Simulation summary

Within VASP (PBEsol with hybrid band edges), ZnTe, doped with 10^17.5 cm⁻³ Na, grown at 320 °C with anion share 0.3 is found to have a common logarithm of the number of holes per cubic centimeter of 12.68, a log10 of the compensating charge density in cm⁻³ of 16.34, a solid solubility as log10(atoms/cm³) of 14.65 and a thermodynamic supersaturation of 0.237 eV.

Within our DFT code (r²SCAN), Ta-doped (10^20.61 cm⁻³) MoS$_{2}$ alloyed with 50% WS$_{2}$ and grown at 1100 °C with an anion share of 0.8 is found to have a common logarithm of the number of holes per cubic centimeter of 20.61 and a thermodynamic supersaturation of -0.180 eV.

aluminum-doped 4H-SiC with a doping concentration of 10^18.1 cm⁻³, grown at 1350 °C and anion share 1 was studied in HSE06 defect energies in mass action, where its common logarithm of the number of holes per cubic centimeter equals 17.12, its log10 of the compensating charge density in cm⁻³ equals 12.11 and its thermodynamic supersaturation equals -0.525 eV.

Within VASP (PBEsol with hybrid band edges), a crystal of WS$_{2}$ grown at anion share 0.9 and a temperature of 1100 °C, with niobium doping of 10^20.52 per cm³ is found to have a common logarithm of the number of holes per cubic centimeter of 20.52 and a thermodynamic supersaturation of -0.0342 eV.

CuInSe2, doped with 10^18 cm⁻³ Zn, grown at 350 °C with anion share 1 and copper share 1 was studied in VASP (PBEsol), where its common logarithm of the number of holes per cubic centimeter equals 20.70, its acceptor level E$_{A}$ equals 0.0386 eV, its log10 of the compensating charge density in cm⁻³ equals 18.12 and its thermodynamic supersaturation equals -0.390 eV.

Within VASP (PBEsol with hybrid band edges), CuI, doped with 10^17 cm⁻³ Na, grown at 250 °C with anion share 0.74 is found to have a common logarithm of the number of holes per cubic centimeter of 18.81, an acceptor level E$_{A}$ of 0.150 eV, a solid solubility as log10(atoms/cm³) of 16.31 and a thermodynamic supersaturation of 0.0712 eV.

Ge with 10% Si, doped with 10^20.11 cm⁻³ Ga, grown at 800 °C was studied in our DFT code (r²SCAN), where its common logarithm of the number of holes per cubic centimeter equals 20.11 and its thermodynamic supersaturation equals -0.523 eV.

a crystal of GaP grown at anion share 0 and a temperature of 750 °C, with beryllium doping of 10^17.25 per cm³ was studied in VASP (PBEsol), where its common logarithm of the number of holes per cubic centimeter equals 17.22, its acceptor level E$_{A}$ equals 0.0392 eV and its thermodynamic supersaturation equals -0.892 eV.

GaSb with 20% AlSb, doped with 10^19.87 cm⁻³ Be, grown at 700 °C with anion share 0.92 and 10^−3 bar of hydrogen, annealed at 350 °C was studied in our DFT code (r²SCAN), where its common logarithm of the number of holes per cubic centimeter equals 19.87, its acceptor level E$_{A}$ equals 0.0138 eV, its solid solubility as log10(atoms/cm³) equals 20.59 and its thermodynamic supersaturation equals -0.422 eV.

Within VASP (PBEsol with hybrid band edges), Ge grown at 700 °C and doped with Ga to 10^19.92 cm⁻³ is found to have a common logarithm of the number of holes per cubic centimeter of 19.92, a log10 of the compensating charge density in cm⁻³ of 12.08, a solid solubility as log10(atoms/cm³) of 20.49 and a thermodynamic supersaturation of -0.336 eV.

Within VASP (PBEsol with hybrid band edges), 4H-SiC, doped with 10^17.6 cm⁻³ Al, grown at 1400 °C with anion share 0.5 and 10^−1 bar of hydrogen, annealed at 1200 °C (remark: hydrogen from H2 or its compound with the anion, whichever gives it the lower chemical potential) is found to have a common logarithm of the number of holes per cubic centimeter of 15.63, an acceptor level E$_{A}$ of 0.354 eV, a log10 of the compensating charge density in cm⁻³ of 12.98 and a thermodynamic supersaturation of -0.813 eV.

Within HSE (25% exact exchange in Si, 33% in Ge) defect energies with mass action, Si with 8% Ge, doped with 10^19.5 cm⁻³ Ga, grown at 900 °C is found to have a common logarithm of the number of holes per cubic centimeter of 19.50 and a thermodynamic supersaturation of -0.0627 eV.

Na-doped (10^19.6 cm⁻³) SnSe alloyed with 10% SnS and grown at 650 °C with an anion share of 1 was studied in our DFT code (r²SCAN), where its common logarithm of the number of holes per cubic centimeter equals 20.34, its log10 of the compensating charge density in cm⁻³ equals 15.4 and its thermodynamic supersaturation equals -0.288 eV.

Within VASP (PBEsol with hybrid band edges), a crystal of GaSb grown at anion share 0.95 and a temperature of 700 °C, with beryllium doping of 10^20.7 per cm³ is found to have a common logarithm of the number of holes per cubic centimeter of 20.60, a solid solubility as log10(atoms/cm³) of 20.11 and a thermodynamic supersaturation of 0.355 eV.

Ga-doped (10^20.21 cm⁻³) SiGe with x_Ge = 7% and a growth temperature of 450 °C was studied in VASP (PBEsol with hybrid band edges), where its common logarithm of the number of holes per cubic centimeter equals 20.14, its acceptor level E$_{A}$ equals 0.0406 eV and its thermodynamic supersaturation equals 0.657 eV.

Within our DFT code (r²SCAN), magnesium-doped CuGaO$_{2}$ with a dopant concentration of 10^18 cm⁻³, annealed at 600 °C after growth at 910 °C, an anion share of 0.7, a copper share of 0.5 and a hydrogen partial pressure of 10^0 bar (remark: hydrogen from H2 or its compound with the anion, whichever gives it the lower chemical potential) is found to have a common logarithm of the number of holes per cubic centimeter of 19.53, a log10 of the compensating charge density in cm⁻³ of 14.58 and a thermodynamic supersaturation of -1.10 eV.